LiMgCdAlTe₄ in I4̄, No. 82 by r2SCAN+rVV10 -> density 4.48 g/cm³, cohesive energy 3.11 eV/atom
Cu₁₂Hg₅BeSn₆Se₁₈S₆ in P1, No. 1 by r2SCANh -> density 6.11 g/cm³, energy above competing phases 19 meV/atom